Computed values

ordered In0.25Al0.75Sb (P-43m, cubic), native Sb interstitial; r2SCAN+rVV10 with HSE06 band edges; number of unpaired spins in charge state +1: 0.00; number of unpaired spins in charge state 0: 1; number of unpaired spins in charge state -1: 0.00
ZnRh2O4 spinel, Rh-site vanadium; r2SCAN with HSE06 band edges; number of unpaired spins in charge state +2: 0.00; number of unpaired spins in charge state +1: 1; number of unpaired spins in charge state 0: 2; number of unpaired spins in charge state -1: 3